{"formula": "cotunnite (PbCl2)", "xc": "G0W0@r²SCAN, before the exciton", "calculated QP gap Eg (G₀W₀, no e–h interaction) [eV]": 5.60}
{"formula": "tetragonal Ni5Be3", "sg": "No. 123", "xc": "r2SCAN meta-GGA", "K0 [GPa]": 204}
{"formula": "cubic TaOsZnAl", "sg": "No. 216", "xc": "r²SCANh", "calculated bandgap [eV]": 0.7}
{"formula": "rhombohedral ordered Cs0.8K0.2F", "sg": "No. 166", "xc": "HSE06 hybrid DFT", "calculated bandgap [eV]": 7.3}
{"formula": "hexagonal Cs6RbSbTe", "sg": "No. 174", "xc": "GGA-PBE", "V/N [A^3/atom]": 67}
{"formula": "Mn7O8", "sg": "Fm-3m", "xc": "PBE+U", "E_f [eV atom⁻¹]": -2.0}
{"formula": "RuReO4", "sg": "P21", "xc": "r2SCAN meta-GGA", "magnetic moment per atom [μB per atom]": 0.0}
{"formula": "TaReIr", "sg": "P63/mmc", "xc": "r2SCAN meta-GGA", "V/N [A^3/atom]": 16}
{"formula": "KBCl4", "sg": "I-42m", "xc": "r2SCAN meta-GGA", "K0 [GPa]": 11}
{"formula": "monoclinic KCu3Se2", "sg": "No. 12", "xc": "r2SCAN meta-GGA", "volumetric mass density [g/cm³]": 5.46, "formation energy with respect to competing phases [meV per atom]": 23, "cohesive energy [eV atom⁻¹]": 3.45}
{"formula": "spinel Y2CdTe4", "sg": "Fd-3m", "xc": "r²SCAN+rVV10", "V/N [A^3/atom]": 35}
{"formula": "orthorhombic Li2FeGeO4", "sg": "No. 31", "xc": "r²SCAN+U", "calculated bandgap [eV]": 2.2}